Simulation summary

Q: What does r²SCAN give for Ru₅Si₃ in P6₃/mcm, No. 193?
A: The density of states N(E) averaged over approximately EF ± 0.4 eV is 0.646 states/eV per atom.